First-principles data

According to PET-OMat-S (machine-learned potential), MoAg (P4/mmm) (-1.2% biaxial strain in the (001) plane) has a V/N of 16.2 A^3/atom. According to PBE, HfMoV₂O₈ (P2) has a V/N of 12.4 A^3/atom. At the PBE+D3 level, inverse perovskite LiBaF₃ shows a V/N of 13.0 A^3/atom. At the GFN1-xTB (tight binding) level, Co3NiSi4 (R3) shows a V/N of 11.7 A^3/atom.